| Formula | Symmetry | Functional | Volume per atom [Å3/atom] |
|---|---|---|---|
| CaYAl4 | F-43m | r2SCAN | 20.6 |